Relaxed structures from a DFT study of these cases:
- Mo(CO)6 adsorbed on a full inhibitor layer of pyrrole (bound by pyrrole → C4H4N* + ½ H2; 3.9 per nm²) on bare TiN(100)
- the reaction [C4H4N]* + Mo(CO)6 → [C4H4N]Mo(CO)5* + CO at a full inhibitor layer of pyrrole (bound by pyrrole → C4H4N* + ½ H2; 3.9 per nm²) on bare TiN(100)
- the reaction Mo(CO)6 → Mo(CO)5* + CO* at a full inhibitor layer of pyrrole (bound by pyrrole → C4H4N* + ½ H2; 3.9 per nm²) on bare TiN(100)
- Mo(CO)6 adsorbed on a full inhibitor layer of pyrrole (bound by pyrrole → C4H4N* + ½ H2; 3.9 per nm²), less one molecule per cell, on bare TiN(100)
- the reaction [C4H4N]* + Mo(CO)6 → [C4H4N]Mo(CO)5* + CO at a full inhibitor layer of pyrrole (bound by pyrrole → C4H4N* + ½ H2; 3.9 per nm²), less one molecule per cell, on bare TiN(100)
- the reaction Mo(CO)6 → Mo(CO)5* + CO* at a full inhibitor layer of pyrrole (bound by pyrrole → C4H4N* + ½ H2; 3.9 per nm²), less one molecule per cell, on bare TiN(100)

They can include metastable forms and reference structures, such as a clean host or a free molecule. Learned potentials proposed many of the starting structures, and made any amorphous part.

A slab (C30H24MoN86O6Ti80), relaxed in r2SCAN+rVV10 with the first 80 atoms held:
227
Lattice="13.3585 0 0 0 13.3585 0 0 0 30" pbc="T T F"
N 0 0 6
N 6.679 0 6
Ti 4.676 0.668 6
Ti 11.355 0.668 6
N 2.672 1.336 6
N 9.351 1.336 6
Ti 0.668 2.004 6
Ti 7.347 2.004 6
N 5.343 2.672 6
N 12.023 2.672 6
Ti 3.34 3.34 6
Ti 10.019 3.34 6
N 1.336 4.008 6
N 8.015 4.008 6
Ti 6.011 4.676 6
Ti 12.691 4.676 6
N 4.008 5.343 6
N 10.687 5.343 6
Ti 2.004 6.011 6
Ti 8.683 6.011 6
N 0 6.679 6
N 6.679 6.679 6
Ti 4.676 7.347 6
Ti 11.355 7.347 6
N 2.672 8.015 6
N 9.351 8.015 6
Ti 0.668 8.683 6
Ti 7.347 8.683 6
N 5.343 9.351 6
N 12.023 9.351 6
Ti 3.34 10.019 6
Ti 10.019 10.019 6
N 1.336 10.687 6
N 8.015 10.687 6
Ti 6.011 11.355 6
Ti 12.691 11.355 6
N 4.008 12.023 6
N 10.687 12.023 6
Ti 2.004 12.691 6
Ti 8.683 12.691 6
Ti 0 0 8.112
Ti 6.679 0 8.112
N 4.676 0.668 8.112
N 11.355 0.668 8.112
Ti 2.672 1.336 8.112
Ti 9.351 1.336 8.112
N 0.668 2.004 8.112
N 7.347 2.004 8.112
Ti 5.343 2.672 8.112
Ti 12.023 2.672 8.112
N 3.34 3.34 8.112
N 10.019 3.34 8.112
Ti 1.336 4.008 8.112
Ti 8.015 4.008 8.112
N 6.011 4.676 8.112
N 12.691 4.676 8.112
Ti 4.008 5.343 8.112
Ti 10.687 5.343 8.112
N 2.004 6.011 8.112
N 8.683 6.011 8.112
Ti 0 6.679 8.112
Ti 6.679 6.679 8.112
N 4.676 7.347 8.112
N 11.355 7.347 8.112
Ti 2.672 8.015 8.112
Ti 9.351 8.015 8.112
N 0.668 8.683 8.112
N 7.347 8.683 8.112
Ti 5.343 9.351 8.112
Ti 12.023 9.351 8.112
N 3.34 10.019 8.112
N 10.019 10.019 8.112
Ti 1.336 10.687 8.112
Ti 8.015 10.687 8.112
N 6.011 11.355 8.112
N 12.691 11.355 8.112
Ti 4.008 12.023 8.112
Ti 10.687 12.023 8.112
N 2.004 12.691 8.112
N 8.683 12.691 8.112
Ti 4.695 0.697 10.244
Ti 11.357 0.675 10.228
Ti 0.665 2.007 10.248
Ti 7.345 2.014 10.236
N 12.024 2.674 10.241
Ti 3.348 3.337 10.22
Ti 10.01 3.317 10.233
N 8.021 4.014 10.245
Ti 6.017 4.639 10.235
Ti 12.699 4.681 10.223
N 10.685 5.337 10.236
N 4.014 5.35 10.245
Ti 1.991 6.009 10.201
Ti 8.683 6.034 10.225
N 6.676 6.673 10.244
Ti 4.687 7.382 10.233
Ti 11.351 7.352 10.215
N 2.669 8.013 10.25
Ti 0.663 8.681 10.236
Ti 7.354 8.681 10.227
N 12.019 9.353 10.25
Ti 3.329 10.017 10.231
Ti 10.007 9.999 10.225
N 8.012 10.691 10.249
Ti 5.996 11.321 10.243
Ti 12.7 11.354 10.228
N 10.685 12.021 10.25
Ti 2.001 12.676 10.212
Ti 8.681 12.712 10.204
N 0.003 0 10.25
N 2.674 1.334 10.252
N 9.349 1.336 10.256
N 5.346 2.672 10.258
N 1.339 4.007 10.252
N 13.356 6.682 10.255
N 9.351 8.014 10.254
N 5.341 9.352 10.258
N 1.332 10.681 10.262
N 4.009 12.029 10.254
N 6.676 13.352 10.257
Ti 4.012 5.336 12.239
Ti 10.686 5.345 12.218
N 2.041 6.01 12.24
Ti 6.685 6.689 12.237
N 8.677 12.662 12.24
N 11.372 0.667 12.312
Ti 2.676 1.357 12.255
N 7.351 2.01 12.331
Ti 12.029 2.648 12.283
N 10.024 3.34 12.349
N 3.326 3.354 12.323
Ti 1.335 4.032 12.299
Ti 8.017 4.008 12.29
N 12.666 4.671 12.308
N 8.687 6.017 12.339
N 4.671 7.335 12.345
N 11.363 7.331 12.315
Ti 2.664 8.002 12.262
N 7.362 8.675 12.334
Ti 12.003 9.352 12.264
N 3.322 10.015 12.334
N 10.012 10.04 12.315
Ti 8.015 10.673 12.255
N 12.659 11.344 12.317
Ti 3.989 12.022 12.258
Ti 10.66 12.043 12.27
N 2.026 12.714 12.273
Ti 0.035 13.341 12.29
Ti 6.699 13.353 12.28
N 4.676 0.664 12.374
Ti 9.35 1.351 12.389
N 0.681 2.005 12.388
N 6.014 4.691 12.36
Ti 13.35 6.666 12.393
N 0.654 8.682 12.362
Ti 1.301 10.668 12.416
N 6.01 11.354 12.376
Ti 5.344 2.682 12.466
Ti 9.365 8.004 12.467
Ti 5.33 9.348 12.459
N 0.456 6.297 14.431
N 9.207 0.865 14.46
N 5.213 2.782 14.524
H 0.19 4.17 14.542
N 9.657 8.142 14.489
N 5.33 9.232 14.511
N 1.21 11.165 14.459
O 11.943 2.54 14.614
O 8.313 4.155 14.582
H 12.78 12.319 14.613
H 11.176 0.093 14.71
C 0.861 5 14.708
H 11.798 8.012 14.669
C 7.981 0.364 14.846
H 7.099 0.995 14.808
H 5.086 7.133 14.833
C 0.487 12.299 14.79
C 10.122 13.245 14.796
H 4.417 0.837 14.903
H 5.852 4.776 14.951
C 1.409 7.103 14.989
H 1.305 8.182 14.954
H 3.177 10.536 14.979
H 5.583 11.287 15.001
C 10.874 8.364 15.107
H 7.642 8.457 15.132
C 2.43 11.312 15.055
C 4.672 1.797 15.322
C 5.434 3.863 15.345
C 5.259 8.096 15.287
C 2.047 4.998 15.435
C 8.688 8.513 15.388
C 5.52 10.279 15.38
C 9.498 12.145 15.364
C 8.122 12.457 15.406
C 9.013 4.096 15.497
C 11.373 2.903 15.559
C 2.399 6.349 15.614
C 1.251 13.142 15.592
H 9.973 11.253 15.747
H 2.573 4.132 15.813
C 2.499 12.51 15.758
H 7.355 11.848 15.851
H 0.928 0.714 16.035
H 3.24 6.741 16.162
C 10.668 8.849 16.387
H 3.33 12.849 16.357
C 4.572 2.239 16.627
C 5.067 3.566 16.642
C 5.4 8.419 16.622
C 9.269 8.935 16.57
C 5.562 9.825 16.682
Mo 10.292 3.734 17.023
C 11.509 5.41 16.96
O 12.257 6.255 17.1
H 11.44 9.076 17.107
H 8.739 9.276 17.447
H 4.198 1.674 17.468
C 9.229 2.02 17.466
H 5.131 4.23 17.492
H 5.392 7.728 17.451
H 5.689 10.429 17.568
O 8.677 1.094 17.828
C 9.044 4.818 18.297
C 11.597 3.082 18.496
O 8.34 5.442 18.935
O 12.32 2.674 19.275

A slab (C24H24N86Ti80), relaxed in r2SCAN+rVV10 with the first 80 atoms held:
214
Lattice="13.3585 0 0 0 13.3585 0 0 0 25" pbc="T T F"
N 0 0 6
N 6.679 0 6
Ti 4.676 0.668 6
Ti 11.355 0.668 6
N 2.672 1.336 6
N 9.351 1.336 6
Ti 0.668 2.004 6
Ti 7.347 2.004 6
N 5.343 2.672 6
N 12.023 2.672 6
Ti 3.34 3.34 6
Ti 10.019 3.34 6
N 1.336 4.008 6
N 8.015 4.008 6
Ti 6.011 4.676 6
Ti 12.691 4.676 6
N 4.008 5.343 6
N 10.687 5.343 6
Ti 2.004 6.011 6
Ti 8.683 6.011 6
N 0 6.679 6
N 6.679 6.679 6
Ti 4.676 7.347 6
Ti 11.355 7.347 6
N 2.672 8.015 6
N 9.351 8.015 6
Ti 0.668 8.683 6
Ti 7.347 8.683 6
N 5.343 9.351 6
N 12.023 9.351 6
Ti 3.34 10.019 6
Ti 10.019 10.019 6
N 1.336 10.687 6
N 8.015 10.687 6
Ti 6.011 11.355 6
Ti 12.691 11.355 6
N 4.008 12.023 6
N 10.687 12.023 6
Ti 2.004 12.691 6
Ti 8.683 12.691 6
Ti 0 0 8.112
Ti 6.679 0 8.112
N 4.676 0.668 8.112
N 11.355 0.668 8.112
Ti 2.672 1.336 8.112
Ti 9.351 1.336 8.112
N 0.668 2.004 8.112
N 7.347 2.004 8.112
Ti 5.343 2.672 8.112
Ti 12.023 2.672 8.112
N 3.34 3.34 8.112
N 10.019 3.34 8.112
Ti 1.336 4.008 8.112
Ti 8.015 4.008 8.112
N 6.011 4.676 8.112
N 12.691 4.676 8.112
Ti 4.008 5.343 8.112
Ti 10.687 5.343 8.112
N 2.004 6.011 8.112
N 8.683 6.011 8.112
Ti 0 6.679 8.112
Ti 6.679 6.679 8.112
N 4.676 7.347 8.112
N 11.355 7.347 8.112
Ti 2.672 8.015 8.112
Ti 9.351 8.015 8.112
N 0.668 8.683 8.112
N 7.347 8.683 8.112
Ti 5.343 9.351 8.112
Ti 12.023 9.351 8.112
N 3.34 10.019 8.112
N 10.019 10.019 8.112
Ti 1.336 10.687 8.112
Ti 8.015 10.687 8.112
N 6.011 11.355 8.112
N 12.691 11.355 8.112
Ti 4.008 12.023 8.112
Ti 10.687 12.023 8.112
N 2.004 12.691 8.112
N 8.683 12.691 8.112
Ti 4.69 0.697 10.244
Ti 11.35 0.664 10.221
Ti 0.675 2.005 10.242
Ti 7.346 2 10.226
N 12.026 2.674 10.239
Ti 3.346 3.337 10.22
Ti 10.007 3.317 10.215
N 8.017 4.015 10.244
Ti 6.005 4.642 10.225
Ti 12.702 4.695 10.214
N 10.684 5.338 10.237
N 4.013 5.351 10.245
Ti 1.994 6.007 10.201
Ti 8.687 6.044 10.219
N 6.676 6.673 10.243
Ti 4.688 7.383 10.234
Ti 11.349 7.353 10.218
Ti 0.661 8.678 10.24
Ti 7.355 8.681 10.227
Ti 3.329 10.017 10.232
Ti 10.009 10 10.231
Ti 5.997 11.322 10.244
Ti 12.7 11.354 10.233
Ti 1.999 12.675 10.212
Ti 8.685 12.713 10.209
N 0.002 0 10.25
N 2.674 1.333 10.25
N 9.349 1.336 10.256
N 5.346 2.67 10.254
N 1.338 4.008 10.251
N 13.356 6.685 10.258
N 2.669 8.013 10.251
N 9.352 8.017 10.257
N 5.342 9.352 10.258
N 12.019 9.354 10.255
N 1.332 10.68 10.263
N 8.013 10.691 10.251
N 4.009 12.029 10.255
N 10.685 12.018 10.253
N 6.675 13.348 10.257
Ti 12.024 2.663 12.224
Ti 8.015 4.002 12.236
Ti 4.01 5.335 12.241
Ti 10.677 5.341 12.223
N 2.038 6.007 12.235
Ti 6.687 6.685 12.238
N 11.375 0.684 12.315
Ti 2.675 1.359 12.255
N 7.356 2.012 12.326
N 3.328 3.352 12.326
Ti 1.335 4.029 12.306
N 6.019 4.688 12.346
N 12.66 4.666 12.305
N 4.673 7.336 12.347
N 11.362 7.327 12.314
Ti 2.665 8.002 12.262
N 7.366 8.673 12.332
Ti 12.004 9.352 12.273
N 3.324 10.013 12.334
N 10.013 10.042 12.32
Ti 8.016 10.672 12.256
N 12.661 11.347 12.327
Ti 3.989 12.022 12.261
Ti 10.659 12.048 12.283
N 2.025 12.716 12.271
N 8.673 12.665 12.252
Ti 0.034 13.347 12.29
Ti 6.698 13.355 12.277
N 4.676 0.665 12.373
Ti 9.356 1.361 12.416
N 0.67 2.012 12.399
N 10.02 3.343 12.366
N 8.679 6.002 12.36
Ti 13.351 6.659 12.397
N 0.655 8.68 12.368
Ti 1.302 10.667 12.419
N 6.01 11.355 12.374
Ti 5.35 2.682 12.459
Ti 9.366 8.004 12.48
Ti 5.333 9.35 12.463
N 0.475 6.263 14.446
N 9.256 0.885 14.458
N 5.285 2.792 14.504
N 9.674 8.147 14.487
N 5.37 9.253 14.509
N 1.248 11.156 14.461
H 0.135 4.148 14.604
H 12.81 12.292 14.643
H 11.222 0.103 14.695
C 0.858 4.949 14.693
H 11.799 7.853 14.688
H 5.131 7.153 14.832
C 0.519 12.28 14.809
C 10.168 13.262 14.794
C 8.038 0.426 14.907
H 4.183 1.004 14.885
H 7.161 1.063 14.856
H 6.282 4.64 14.938
H 1.406 8.117 14.932
C 1.48 7.035 14.956
H 3.228 10.543 14.952
C 2.477 11.315 15.037
H 5.657 11.307 14.996
C 10.902 8.275 15.116
H 7.685 8.615 15.11
C 4.6 1.906 15.303
C 5.715 3.808 15.33
C 5.3 8.117 15.285
C 2.086 4.91 15.351
C 8.73 8.602 15.373
C 5.579 10.3 15.375
C 9.544 12.197 15.429
C 2.486 6.249 15.516
C 8.176 12.537 15.505
C 1.286 13.128 15.6
H 2.604 4.029 15.707
C 2.544 12.51 15.744
H 10.018 11.314 15.831
H 3.362 6.608 16.028
H 7.409 11.956 15.988
H 0.956 0.691 16.059
H 3.38 12.852 16.334
C 10.721 8.781 16.391
C 4.597 2.348 16.613
C 5.319 3.565 16.629
C 5.452 8.44 16.618
C 9.333 8.982 16.558
C 5.627 9.844 16.676
H 11.5 8.948 17.119
H 5.449 7.749 17.447
H 8.823 9.361 17.431
H 4.14 1.852 17.456
H 5.53 4.187 17.486
H 5.767 10.445 17.562

A slab (C30H24MoN86O6Ti80), relaxed in r2SCAN+rVV10 with the first 80 atoms held:
227
Lattice="13.3585 0 0 0 13.3585 0 0 0 30" pbc="T T F"
N 0 0 6
N 6.679 0 6
Ti 4.676 0.668 6
Ti 11.355 0.668 6
N 2.672 1.336 6
N 9.351 1.336 6
Ti 0.668 2.004 6
Ti 7.347 2.004 6
N 5.343 2.672 6
N 12.023 2.672 6
Ti 3.34 3.34 6
Ti 10.019 3.34 6
N 1.336 4.008 6
N 8.015 4.008 6
Ti 6.011 4.676 6
Ti 12.691 4.676 6
N 4.008 5.343 6
N 10.687 5.343 6
Ti 2.004 6.011 6
Ti 8.683 6.011 6
N 0 6.679 6
N 6.679 6.679 6
Ti 4.676 7.347 6
Ti 11.355 7.347 6
N 2.672 8.015 6
N 9.351 8.015 6
Ti 0.668 8.683 6
Ti 7.347 8.683 6
N 5.343 9.351 6
N 12.023 9.351 6
Ti 3.34 10.019 6
Ti 10.019 10.019 6
N 1.336 10.687 6
N 8.015 10.687 6
Ti 6.011 11.355 6
Ti 12.691 11.355 6
N 4.008 12.023 6
N 10.687 12.023 6
Ti 2.004 12.691 6
Ti 8.683 12.691 6
Ti 0 0 8.112
Ti 6.679 0 8.112
N 4.676 0.668 8.112
N 11.355 0.668 8.112
Ti 2.672 1.336 8.112
Ti 9.351 1.336 8.112
N 0.668 2.004 8.112
N 7.347 2.004 8.112
Ti 5.343 2.672 8.112
Ti 12.023 2.672 8.112
N 3.34 3.34 8.112
N 10.019 3.34 8.112
Ti 1.336 4.008 8.112
Ti 8.015 4.008 8.112
N 6.011 4.676 8.112
N 12.691 4.676 8.112
Ti 4.008 5.343 8.112
Ti 10.687 5.343 8.112
N 2.004 6.011 8.112
N 8.683 6.011 8.112
Ti 0 6.679 8.112
Ti 6.679 6.679 8.112
N 4.676 7.347 8.112
N 11.355 7.347 8.112
Ti 2.672 8.015 8.112
Ti 9.351 8.015 8.112
N 0.668 8.683 8.112
N 7.347 8.683 8.112
Ti 5.343 9.351 8.112
Ti 12.023 9.351 8.112
N 3.34 10.019 8.112
N 10.019 10.019 8.112
Ti 1.336 10.687 8.112
Ti 8.015 10.687 8.112
N 6.011 11.355 8.112
N 12.691 11.355 8.112
Ti 4.008 12.023 8.112
Ti 10.687 12.023 8.112
N 2.004 12.691 8.112
N 8.683 12.691 8.112
N 0 0.006 10.231
Ti 4.688 0.7 10.23
Ti 7.333 2.003 10.213
N 12.019 2.672 10.247
Ti 3.341 3.337 10.217
Ti 10.014 3.309 10.241
Ti 6.003 4.645 10.233
Ti 12.683 4.686 10.222
N 4.012 5.353 10.249
Ti 1.994 6.011 10.198
Ti 8.688 6.033 10.211
Ti 11.355 7.342 10.213
Ti 4.693 7.382 10.241
N 2.677 8.012 10.248
Ti 0.673 8.686 10.224
Ti 7.353 8.678 10.224
N 12.028 9.357 10.241
Ti 3.333 10.019 10.225
Ti 10.017 10.004 10.228
N 8.021 10.692 10.242
Ti 6.008 11.323 10.225
Ti 12.716 11.38 10.249
N 4.008 12.03 10.246
Ti 8.7 12.719 10.226
Ti 11.366 0.661 10.255
N 2.666 1.334 10.257
N 9.351 1.334 10.254
Ti 0.649 1.994 10.273
N 5.338 2.675 10.252
N 1.329 4.006 10.255
N 8.016 4.009 10.25
N 10.678 5.336 10.252
N 6.678 6.671 10.251
N 13.357 6.682 10.253
N 9.355 8.016 10.257
N 5.345 9.352 10.255
N 1.339 10.686 10.258
N 10.694 12.017 10.253
Ti 1.979 12.682 10.255
N 6.68 13.35 10.25
Ti 4.011 5.337 12.248
N 2.038 6.008 12.229
Ti 12.038 9.347 12.237
Ti 8.017 10.675 12.232
Ti 4.008 12.022 12.235
Ti 6.686 0.014 12.268
Ti 2.686 1.367 12.262
N 7.314 2.013 12.28
Ti 11.995 2.68 12.293
N 9.997 3.344 12.347
N 3.316 3.359 12.303
Ti 1.326 4.03 12.308
Ti 8.003 3.984 12.254
N 12.651 4.685 12.293
Ti 10.659 5.367 12.28
N 8.665 5.981 12.274
Ti 6.699 6.683 12.26
N 11.378 7.356 12.307
Ti 2.675 8.001 12.261
N 0.668 8.661 12.307
N 7.369 8.681 12.317
N 3.339 10.019 12.328
N 12.688 11.336 12.335
N 6.022 11.365 12.341
Ti 10.681 12.015 12.294
N 8.686 12.671 12.314
N 4.678 0.663 12.351
N 11.344 0.667 12.356
Ti 9.351 1.31 12.432
N 0.675 2.043 12.388
N 6.013 4.679 12.369
Ti 0 6.677 12.396
N 4.681 7.344 12.372
Ti 9.379 8.034 12.43
N 10.024 10.012 12.36
N 2.047 12.685 12.355
Ti 0.033 13.355 12.358
Ti 5.333 2.672 12.471
Ti 5.345 9.365 12.457
Ti 1.342 10.674 12.45
N 8.946 1.254 14.447
N 0.484 6.328 14.433
N 9.437 7.553 14.448
N 5.034 2.69 14.501
O 11.814 2.755 14.546
N 5.428 9.473 14.498
N 1.201 10.485 14.496
C 0.524 13.317 14.486
H 13.334 4.255 14.576
O 10.726 12.018 14.632
C 0.756 4.988 14.679
H 11.323 6.547 14.705
H 12.445 10.108 14.675
H 8.123 12.653 14.734
H 4.114 0.778 14.817
H 9.336 3.301 14.89
C 10.254 6.517 14.874
C 1.559 7.015 14.927
H 4.683 7.534 14.936
H 1.577 8.098 14.912
H 7.414 8.057 14.902
H 6.199 11.439 14.87
C 8.09 0.332 15.026
H 5.795 4.62 15.002
C 8.216 7.345 15.033
H 3.234 10.688 15.144
C 4.332 1.753 15.228
C 8.779 2.417 15.157
C 0.049 10.143 15.17
C 12.003 1.903 15.321
C 5.242 3.756 15.341
C 1.979 4.843 15.319
C 5.056 8.457 15.345
C 5.882 10.501 15.299
C 2.212 10.479 15.426
C 11.332 12.612 15.421
C 2.497 6.143 15.475
O 1.168 13.341 15.456
H 2.418 3.921 15.672
C 9.548 5.689 15.74
C 8.241 6.207 15.83
H 3.401 6.412 15.995
C 7.433 0.902 16.105
C 7.873 2.238 16.186
H 9.955 4.852 16.288
H 7.43 5.838 16.44
C 4.122 2.211 16.516
C 0.324 9.915 16.503
Mo 12.443 0.472 16.585
C 4.711 3.495 16.589
C 5.797 10.135 16.629
C 5.268 8.823 16.658
C 1.712 10.147 16.67
H 6.733 0.407 16.76
H 7.569 2.977 16.908
H 3.626 1.671 17.309
H 12.974 9.598 17.252
H 4.74 4.15 17.447
H 5.066 8.222 17.531
H 6.081 10.744 17.474
C 0.236 1.869 17.609
H 2.289 10.053 17.577
C 10.875 0.931 17.689
C 12.928 12.423 18.098
O 0.819 2.676 18.161
O 9.992 1.194 18.369
O 13.102 11.814 19.041

A slab (C24H24N86Ti80), relaxed in r2SCAN+rVV10 with the first 80 atoms held:
214
Lattice="13.3585 0 0 0 13.3585 0 0 0 25" pbc="T T F"
N 0 0 6
N 6.679 0 6
Ti 4.676 0.668 6
Ti 11.355 0.668 6
N 2.672 1.336 6
N 9.351 1.336 6
Ti 0.668 2.004 6
Ti 7.347 2.004 6
N 5.343 2.672 6
N 12.023 2.672 6
Ti 3.34 3.34 6
Ti 10.019 3.34 6
N 1.336 4.008 6
N 8.015 4.008 6
Ti 6.011 4.676 6
Ti 12.691 4.676 6
N 4.008 5.343 6
N 10.687 5.343 6
Ti 2.004 6.011 6
Ti 8.683 6.011 6
N 0 6.679 6
N 6.679 6.679 6
Ti 4.676 7.347 6
Ti 11.355 7.347 6
N 2.672 8.015 6
N 9.351 8.015 6
Ti 0.668 8.683 6
Ti 7.347 8.683 6
N 5.343 9.351 6
N 12.023 9.351 6
Ti 3.34 10.019 6
Ti 10.019 10.019 6
N 1.336 10.687 6
N 8.015 10.687 6
Ti 6.011 11.355 6
Ti 12.691 11.355 6
N 4.008 12.023 6
N 10.687 12.023 6
Ti 2.004 12.691 6
Ti 8.683 12.691 6
Ti 0 0 8.112
Ti 6.679 0 8.112
N 4.676 0.668 8.112
N 11.355 0.668 8.112
Ti 2.672 1.336 8.112
Ti 9.351 1.336 8.112
N 0.668 2.004 8.112
N 7.347 2.004 8.112
Ti 5.343 2.672 8.112
Ti 12.023 2.672 8.112
N 3.34 3.34 8.112
N 10.019 3.34 8.112
Ti 1.336 4.008 8.112
Ti 8.015 4.008 8.112
N 6.011 4.676 8.112
N 12.691 4.676 8.112
Ti 4.008 5.343 8.112
Ti 10.687 5.343 8.112
N 2.004 6.011 8.112
N 8.683 6.011 8.112
Ti 0 6.679 8.112
Ti 6.679 6.679 8.112
N 4.676 7.347 8.112
N 11.355 7.347 8.112
Ti 2.672 8.015 8.112
Ti 9.351 8.015 8.112
N 0.668 8.683 8.112
N 7.347 8.683 8.112
Ti 5.343 9.351 8.112
Ti 12.023 9.351 8.112
N 3.34 10.019 8.112
N 10.019 10.019 8.112
Ti 1.336 10.687 8.112
Ti 8.015 10.687 8.112
N 6.011 11.355 8.112
N 12.691 11.355 8.112
Ti 4.008 12.023 8.112
Ti 10.687 12.023 8.112
N 2.004 12.691 8.112
N 8.683 12.691 8.112
N 0.001 0.002 10.246
Ti 4.682 0.686 10.238
Ti 11.338 0.667 10.23
Ti 0.673 2.012 10.234
Ti 7.344 2.003 10.225
N 12.022 2.675 10.244
Ti 3.349 3.334 10.224
Ti 10.011 3.332 10.233
N 1.334 4.007 10.25
N 8.015 4.011 10.248
Ti 6.005 4.651 10.24
Ti 12.686 4.696 10.225
Ti 1.997 6.001 10.197
Ti 8.69 6.033 10.21
Ti 4.693 7.372 10.243
Ti 11.355 7.354 10.238
N 2.675 8.01 10.248
Ti 0.667 8.687 10.24
Ti 7.354 8.679 10.23
Ti 3.336 10.018 10.219
Ti 10.027 10.007 10.238
N 8.018 10.687 10.245
Ti 5.995 11.335 10.225
Ti 12.695 11.353 10.209
N 10.684 12.02 10.247
Ti 2.01 12.664 10.244
Ti 8.687 12.711 10.189
N 6.676 13.354 10.244
N 2.67 1.328 10.25
N 9.348 1.343 10.261
N 5.344 2.669 10.254
N 4.015 5.348 10.251
N 10.683 5.346 10.253
N 0 6.685 10.261
N 6.68 6.673 10.254
N 9.356 8.02 10.265
N 5.346 9.35 10.262
N 12.027 9.354 10.26
N 1.334 10.683 10.26
N 4.009 12.024 10.256
Ti 12.021 2.671 12.232
Ti 8.007 3.998 12.248
N 2.038 5.994 12.215
Ti 8.026 10.685 12.246
N 8.67 12.667 12.205
Ti 0.005 13.345 12.25
Ti 6.71 0.002 12.263
N 4.68 0.649 12.348
N 11.366 0.682 12.347
Ti 2.667 1.345 12.254
N 7.349 2.012 12.324
N 3.324 3.345 12.318
Ti 1.337 4.022 12.298
N 12.659 4.674 12.318
Ti 4.012 5.335 12.258
Ti 10.662 5.358 12.29
N 8.664 5.985 12.255
Ti 6.694 6.684 12.27
N 11.384 7.36 12.341
Ti 2.685 7.998 12.261
N 0.683 8.665 12.323
Ti 12.033 9.374 12.302
N 3.305 10.007 12.293
N 6.041 11.367 12.29
N 12.654 11.387 12.264
Ti 4.001 12.002 12.301
Ti 10.656 12.039 12.282
Ti 9.365 1.35 12.408
N 0.666 2.009 12.398
Ti 5.331 2.655 12.448
N 10.014 3.338 12.384
N 6.017 4.676 12.377
Ti 0.005 6.668 12.384
N 4.685 7.347 12.387
Ti 9.378 8.042 12.415
N 7.354 8.697 12.353
Ti 5.369 9.373 12.427
N 10.023 10.025 12.383
Ti 1.343 10.666 12.423
N 2.009 12.688 12.381
N 5.121 9.865 14.448
N 0.771 10.649 14.44
N 9.159 0.711 14.451
N 5.12 2.554 14.496
N 0.588 6.309 14.475
N 9.35 7.487 14.463
H 5.176 12.018 14.465
H 13.066 8.786 14.631
H 0.004 4.254 14.668
C 0.821 4.961 14.707
H 11.179 6.381 14.667
C 9.921 12.958 14.733
H 11.001 12.997 14.669
C 7.872 0.379 14.809
H 4.023 0.733 14.78
H 7.087 1.127 14.799
C 10.102 6.377 14.802
H 1.811 8.025 14.84
C 4.665 11.128 14.811
C 1.74 6.941 14.855
H 7.338 8.032 14.912
C 13.084 9.845 14.857
H 6.085 4.374 15.014
C 8.103 7.269 14.984
H 1.323 12.641 14.95
C 0.606 11.842 15.086
C 4.395 1.642 15.233
C 2.103 4.752 15.209
H 4.686 7.935 15.19
C 9.133 11.931 15.25
C 2.697 6.028 15.297
C 4.511 8.994 15.298
C 7.818 12.433 15.304
C 5.509 3.536 15.372
H 2.536 3.814 15.528
C 9.333 5.474 15.531
H 9.477 10.965 15.587
C 8.051 6.048 15.651
H 3.67 6.242 15.71
H 6.954 11.936 15.717
C 12.298 10.519 15.783
C 3.812 11.028 15.901
C 12.86 11.801 15.93
H 9.673 4.547 15.967
H 7.219 5.663 16.218
C 3.704 9.66 16.21
H 11.463 10.1 16.322
H 3.35 11.85 16.426
C 4.339 2.037 16.557
C 5.059 3.251 16.648
H 12.527 12.588 16.59
H 3.117 9.213 16.997
H 3.855 1.505 17.362
H 5.229 3.841 17.536
